DFT results

When the etch step (*O)2SiF2 + COF2(g) → (*O)SiF3 + *OCOF (COF2 breaking the Si-O back bond) on amorphous SiO2 with an areal fluorine density of 4.1 atoms/nm² (at the Si that starts bonded to F at 1.56, F at 1.58, O at 1.60 and O at 1.61 Å, whose 1.61 Å bond breaks, 1.45 nm² cell) is calculated with transition-state theory on r²SCAN+rVV10 (remark: this method missed its lab check on barriers; one patch of a glass that a learned potential made; one site of one small amorphous model; the surface is metastable, as it has a lower form), the common logarithm of the rate in s⁻¹ per empty site for crossing the barrier from the gas at 1 Torr and 25 °C is -22.3, the common logarithm of the rate in s⁻¹ per empty site for crossing the barrier from the gas at 1 Torr and 250 °C is -12.4, the common logarithm of the rate in s⁻¹ per empty site for crossing the barrier from the gas at 1 Torr and 600 °C is -7.0, the log10 of the forward rate constant (s⁻¹) at 25 °C, starting from the adsorbed reactant is -17.4, the log10 of the forward rate constant (s⁻¹) at 250 °C, starting from the adsorbed reactant is -5.3 and the log10 of the forward rate constant (s⁻¹) at 600 °C, starting from the adsorbed reactant is 1.1. When the etch step (*Si)2(*SiF)SiF + HF(g) → (*Si)2SiF2 + *SiHF (HF breaking the Si-Si dimer bond) on mono-F-terminated Si(100)-(2×1) (one F bonded to each dimer atom) (1.18 nm² cell) is calculated with transition-state theory on r²SCAN+rVV10 (remark: this method missed its lab check on barriers), the log10 of the pseudo-first-order rate constant in s⁻¹ per free site, from the gas at 1 Torr and 25 °C is -15.5, the log10 of the pseudo-first-order rate constant in s⁻¹ per free site, from the gas at 1 Torr and 250 °C is -7.5, the log10 of the pseudo-first-order rate constant in s⁻¹ per free site, from the gas at 1 Torr and 600 °C is -3.1, the base-10 logarithm of the forward rate constant in s⁻¹ at 25 °C, with the adsorbed state as the initial state is -11.0, the base-10 logarithm of the forward rate constant in s⁻¹ at 250 °C, with the adsorbed state as the initial state is -0.9 and the base-10 logarithm of the forward rate constant in s⁻¹ at 600 °C, with the adsorbed state as the initial state is 4.5. We ran transition-state theory on r²SCAN+rVV10 on the etch step (*Si)2Ge(OH)2 + H2O(g) → (*Si)Ge(OH)3 + *SiH (H2O breaking the Ge-Si back bond; once the site has reacted with 1 H2O) on Si0.5Ge0.5(100)-(2×1), with one H on each dimer atom (at the Ge that starts bonded to O at 1.79, O at 1.80, Si at 2.40 and Si at 2.41 Å, whose 2.41 Å bond breaks, 1.22 nm² cell) (remark: this method missed its lab check on barriers; one random arrangement of the alloy) and found that its common logarithm of the rate in s⁻¹ per empty site for crossing the barrier from the gas at 1 Torr and 25 °C is -19.0, its common logarithm of the rate in s⁻¹ per empty site for crossing the barrier from the gas at 1 Torr and 250 °C is -10.2, its common logarithm of the rate in s⁻¹ per empty site for crossing the barrier from the gas at 1 Torr and 600 °C is -5.3, its log10 of the forward rate constant (s⁻¹) at 25 °C, starting from the adsorbed reactant is -16.1, its log10 of the forward rate constant (s⁻¹) at 250 °C, starting from the adsorbed reactant is -4.0 and its log10 of the forward rate constant (s⁻¹) at 600 °C, starting from the adsorbed reactant is 2.4. When the etch step (*Ge)(*GeH)2GeF + H2O(g) → (*Ge)(*GeH)GeF(OH) + *GeH2 (H2O breaking the Ge-Ge chain bond) on (110)-oriented germanium in which every top surface atom carries one H atom (1.36 nm² cell) is calculated with transition-state theory on HSE06-D3(BJ)//r²SCAN+rVV10 with a ωB97M-V cluster correction (remark: r2SCAN+rVV10 missed its lab check on barriers), the common logarithm of the rate in s⁻¹ per empty site for crossing the barrier from the gas at 1 Torr and 25 °C is -27.1, the common logarithm of the rate in s⁻¹ per empty site for crossing the barrier from the gas at 1 Torr and 250 °C is -14.4, the common logarithm of the rate in s⁻¹ per empty site for crossing the barrier from the gas at 1 Torr and 600 °C is -7.5, the log10 of the forward rate constant (s⁻¹) at 25 °C, starting from the adsorbed reactant is -21.9, the log10 of the forward rate constant (s⁻¹) at 250 °C, starting from the adsorbed reactant is -7.6 and the log10 of the forward rate constant (s⁻¹) at 600 °C, starting from the adsorbed reactant is 0.0.